DFT results

| crystal | space group | system | method | result |
|---|---|---|---|---|
| Al₄AsN₃ | #215 | - | PBEsol | lowest optical phonon at the zone centre (negative if imaginary) 190.5 cm⁻¹ |
| Cd₃SSeTe | #156 | +1.5% (0001) biaxial strain | PBEsol | lowest optical phonon at the zone centre (negative if imaginary) 28.43 cm⁻¹ |
| HfZr₂TiN₄ | #12 | - | PET-MAD-S 1.6 (machine-learned potential) | lowest optical phonon at the zone centre (negative if imaginary) 131.4 cm⁻¹ |
| Fe₂CoNi | #187 | - | MEAM (force field) | lowest optical phonon at the zone centre (negative if imaginary) 95.50 cm⁻¹ |
| BAs | P63/mmc | +1% biaxial strain in the (0001) plane, other dimensions held | LDA | lowest optical phonon at the zone centre (negative if imaginary) 23.24 cm⁻¹ |
| ZrNCl | - | freestanding sheet, +1.5% in-plane uniaxial strain perpendicular to the shortest lattice vector | SevenNet-0 (machine-learned potential) | lowest optical phonon at the zone centre (negative if imaginary) 98.99 cm⁻¹ |
| PbGeCO | #156 | - | rev-vdW-DF2 | lowest optical phonon at the zone centre (negative if imaginary) 33.56 cm⁻¹ |
| cubic Mg₂Si | - | - | PBEsol | lowest optical phonon at the zone centre (negative if imaginary) 259.9 cm⁻¹ |
| TaSiC₂ | #115 | - | RPBE | lowest optical phonon at the zone centre (negative if imaginary) 193.7 cm⁻¹ |
| InGa₃Te₄ | #156 | - | r2SCAN+D3(BJ) | lowest optical phonon at the zone centre (negative if imaginary) 17.00 cm⁻¹ |
| InGaAl2N4 | P-42m | - | PBE | lowest optical phonon at the zone centre (negative if imaginary) 152.1 cm⁻¹; mean electronic relative permittivity 5.756 |
| AgCo2Sn | F-43m | - | MACE-MPA-0 (machine-learned potential) | lowest optical phonon at the zone centre (negative if imaginary) 55.02 cm⁻¹ |